We ran mBJ on PdTeO3 (space group P2_1/m) and found that its average electron effective mass is 0.69 m₀.